| formula | symmetry | system | theory | remark | result | experiment |
|---|---|---|---|---|---|---|
| Si3Te4 | R-3m | on the lattice of Ge3Te4 | r²SCAN | doubtful | density of states within about 0.2 eV of the Fermi level 0.457 states/eV per atom | - |
| PV₃ | Pm3̄n, No. 223 | - | PET-MAD-S 1.6 (machine-learned potential) | - | shear modulus (Hill average) 107.3 GPa; Young's modulus (Hill average) 268.9 GPa; elastic constant C11 343.5 GPa; elastic constant C12 101.2 GPa; elastic constant C44 98.91 GPa; Poisson's ratio (Hill average) 0.254 | - |
| H₂HfTe | R3m, No. 160 | - | optB88-vdW | - | volume 13.9 Å³ per atom | - |
| PbCd5Se6 | C2/m | on the lattice of PbSn5Se6 | r²SCAN | - | mean distance to the nearest neighbour 2.812 Å; mean distance from the Cd site to its 6 nearest neighbours 3.005 Å | - |
| BiCl₆Li | P312, No. 149 | - | HISS+SOC | - | lowest optical phonon at the zone centre (negative if imaginary) -27.18 cm⁻¹ | - |
| AlIn₂N₃ | P3̄m1, No. 164 | (0001) biaxial strain, ε = -1.6% | SCAN | - | energy relative to the unstrained cell 10.57 meV/atom; mean in-plane stress, positive in tension -8.718 GPa | - |
| wurtzite AlAs | P63mc | - | r²SCAN | - | shear modulus (Hill average) 43.92 GPa; Young's modulus (Hill average) 110.6 GPa; energy relative to the zinc blende structure 6.45 meV/atom; Poisson's ratio (Hill average) 0.259; Vickers hardness (empirical estimate) 6.633 GPa | AlAs (F-43m): shear modulus 44 GPa, Young's modulus 116 GPa, Knoop hardness 4.81 GPa; AlAs (zincblende, F-43m): Poisson's ratio 0.3 |
| Y3Bi5O4 | C2 | - | GGA-PBEsol | without LO-TO splitting | highest zone-center phonon frequency 663 cm⁻¹ | - |
| AgHfPd | P4/nmm, No. 129 | - | GGA-PBEsol | without LO-TO splitting | highest zone-center phonon frequency 170 cm⁻¹ | - |
| Al₅Nb | Cm, No. 8 | - | GGA-PBEsol | - | lowest optical phonon at the zone centre (negative if imaginary) 147.3 cm⁻¹; electron-phonon coupling constant λ 0.393; electrons' mean free path at 300 K 9.746 nm | - |
| Al₃GaInP₅ | Imm2, No. 44 | (001) biaxial strain, ε = +1% | GGA-PBEsol | - | energy relative to the unstrained cell 1.559 meV/atom; mean in-plane stress, positive in tension 1.161 GPa | - |
| AsCa₂Ge₄P₃ | Pm, No. 6 | applied [010]–[001] shear of +2.25% | HSE | - | calculated band gap 0.00 eV | - |